{"compound": "CH3C(O)2CHC(CH2)O(a) → CH3C(O)2CHC(CH)O(a) + H(a) on the Ru(10-15) facet", "method": "harmonic transition-state theory on rev-vdW-DF2", "remark": "this method missed its lab check on barriers", "log10 of the forward rate constant in s⁻¹ (200 °C)": 3.3, "log10 of the forward rate constant in s⁻¹ (300 °C)": 5.1, "log10 of the forward rate constant in s⁻¹ (400 °C)": 6.4, "log10 of the backward rate constant in s⁻¹ (300 °C, per site at unit coverages)": 7.1}
{"compound": "amorphous 1:3:6 indium-gallium-zinc oxide", "system": "O atom (neighbours Ga at 1.82 Å (which has 4 O), In at 2.03 Å (5 O), Zn at 2.16 Å (5 O)), pristine, quenched model 1, 1 eV broadening, energies calibrated against the measured ZnO peak", "method": "r²SCAN with half a core hole", "remark": "not checked against measurements; a learned potential made the glass", "peak cross-section of the O K-edge absorption (1st of 3 peaks) [Mb]": 1.02, "peak cross-section of the O K-edge absorption (2nd of 3 peaks) [Mb]": 0.76, "peak cross-section of the O K-edge absorption (3rd of 3 peaks) [Mb]": 0.49}